{"formula": "Hg4CdMgS6", "sg": "Cm", "xc": "HSE06", "remark": "doubtful: it includes the strain energy of another functional's geometry", "formation energy referenced to the Cmc21 phases of CdHg2S3 and MgHg2S3 [meV/atom]": 1.036}
{"formula": "PtRh3", "sg": "Pm-3m", "case": "Fe-on-Rh substitution (Fe_{Rh}), site fraction 1/24", "xc": "r2SCAN", "remark": "doubtful", "total spin magnetic moment of the cell [μB]": 1.36}
{"formula": "SnAuAg4", "sg": "C2/m", "xc": "mTASK", "electronic DOS in a window of about ±0.4 eV centered on the Fermi energy [states/eV per atom]": 0.245}
{"formula": "Al2Pt2Ba(100)", "sg": "P4/nmm", "case": "slab thickness = 11.1 Å", "xc": "MACE-MPA-0 (machine-learned potential)", "γ_surf [J/m2]": 0.75}
{"formula": "CdAg2SiSTe3", "sg": "P1", "xc": "HSE06", "volume [Å³ per atom]": 29.2}
{"formula": "AgGdMg", "sg": "P-62m", "xc": "r2SCAN", "remark": "not the ground state; doubtful: it relaxed to a cell whose proportions differ from the given one's by over 8%", "incompressibility [GPa]": 58}
{"formula": "Al2Rh3W", "sg": "P4/mmm", "xc": "PET-OMat-S (machine-learned potential)", "volume [Å³ per atom]": 13.9}
{"formula": "Mn3N", "case": "(11-20)-oriented film, approximately 8 Å thick, with Re on the outermost Mn sites", "xc": "r2SCAN", "electronic DOS in a window of about ±0.2 eV centered on the Fermi energy [states/eV per atom]": 0.870}
{"formula": "Al3ZnPd4La2", "sg": "C222", "case": "Tl-on-Al substitution (Tl_{Al}) (4-fold site), site fraction 1/9", "xc": "HSE06", "remark": "doubtful: it relaxed to a cell whose proportions differ from the given one's by over 8%", "substitution energy E_sub [eV]": 0.76}
{"formula": "Cu6Cd3MgSi2", "sg": "P3m1", "xc": "r2SCAN", "formation energy referenced to the P63/mmc phases of Mg2Cu3Si and Cd2Cu3Si [meV/atom]": -5.822}
{"formula": "LiAgSb2O4", "sg": "Pm", "xc": "SOGGA", "average electronic part of the relative permittivity": 5.743, "mean long-wavelength refractive index": 2.396}
{"formula": "TaTi3Ge2Si6", "sg": "C222", "case": "neutral Si vacancy defect (Vac_{Si}) (14-fold site), calculated in a cell of 24 atoms", "xc": "HSE12s", "electronic DOS in a window of about ±0.4 eV centered on the Fermi energy [states/eV per atom]": 0.339}
{"formula": "LaNi2Al5", "sg": "Immm", "case": "(010) surface, 17.5 Å film", "xc": "HSE06", "vacuum work function [eV]": 4.02}
{"formula": "Sc5AlN6", "sg": "Pmmm", "case": "neutral Sc vacancy (site 1 of 3), 48-atom cell", "xc": "HSE06", "calculated energy gap between occupied and unoccupied states [eV]": 0.000}
{"formula": "Tl2FrF7", "sg": "Cmmm", "case": "neutral interstitial F (F_{i}), 30-site supercell, all Δμ = 0 relative to the elemental phases", "xc": "HSE06", "remark": "doubtful: it includes the strain energy of another functional's geometry", "formation energy [eV]": 1.06}
{"formula": "Sr2TiPtO6", "sg": "I4/m", "case": "(100) surface, 11.0 Å film", "xc": "r2SCAN", "VBM depth below vacuum [eV]": 5.70}
{"formula": "TaLaO4", "sg": "C2/c", "xc": "PBEsol", "calculated Eg [eV]": 3.93}
{"formula": "Ti3C2Si MAX phase", "case": "La-on-Ti substitution (La_{Ti}) (6-fold site), with 16.7% lanthanum", "xc": "r2SCAN", "a-axis lattice constant [angstrom]": 3.145, "c [angstrom]": 18.81, "mean dopant-site bond length (CN = 6) [angstrom]": 2.698, "volume change per atom [%]": 11.84}
{"formula": "BiSc4S2", "sg": "P21/m", "case": "neutral Bi antisite on the Sc site (Bi_{Sc}) (4-fold site), 28-site supercell, all Δμ = 0 relative to the elemental phases", "xc": "r2SCAN+SOC", "remark": "doubtful: it includes the strain energy of another functional's geometry", "formation energy [eV]": 3.44}
{"formula": "InZn2Sr", "sg": "R3m", "case": "neutral interstitial B atom (B_{i}), calculated in a cell of 32 atoms", "xc": "PBEsol", "electronic DOS in a window of about ±0.4 eV centered on the Fermi energy [states/eV per atom]": 0.475}
{"formula": "MnCaCl4", "case": "Cr-on-Mn substitution (Cr_{Mn}) in a sheet, site fraction 1/6", "xc": "HISS", "calculated largest gap near EF [eV]": 4.867, "calculated energy gap between occupied and unoccupied states [eV]": 4.867, "total spin magnetic moment of the cell [μB]": 29, "highest spin magnetic moment among all atomic sites [μB]": 4.669}
{"formula": "AlCoLa2O6(11-20)", "sg": "R-3", "case": "slab thickness = 8.0 Å", "xc": "r2SCAN+rVV10", "calculated Eg [eV]": 1.08}
{"formula": "Ag5RhCo6Al4", "sg": "Fmm2", "xc": "HSEsol", "remark": "doubtful: it includes the strain energy of another functional's geometry", "formation energy referenced to the Pm phases of Rh3Co3Al2 and Ag3Co3Al2 [meV/atom]": 22.91}
{"formula": "Zn6Pt3Ba2(10-10)", "sg": "P-62m", "case": "slab thickness = 6.8 Å", "xc": "r2SCAN", "mean distance to the closest neighbouring atom [angstrom]": 2.617, "slab thickness between the outermost nuclei [angstrom]": 4.801, "shortest interatomic distance [angstrom]": 2.437}